Calculated properties

Sb4Se3Te3, isolated sheet; PBE0@PBE; ionization potential (IP): 5.53 eV